Computed values

BaSrMgTeO₆ (No. 216), (111) slab; band alignment (HSE06, as a correction to r2SCAN) (remark: from the mean of two faces 0.5 eV apart; about 2.2 eV more on a face of like energy); HSE06 VBO for holes coming from cubic SiC: -1.47 eV; HSE06 barrier height min(Φ_e, Φ_h) from SiC (cubic) for the most stable surface orientation: -1.47 eV
α-Ag₃VO₄, (111̄) slab; band alignment (HSE06, as a correction to r2SCAN) (remark: about 0.6 eV less on a face of like energy); HSE06 VBO for holes coming from cubic SiC: 0.02 eV; HSE06 barrier height min(Φ_e, Φ_h) from SiC (cubic) for the most stable surface orientation: 0.02 eV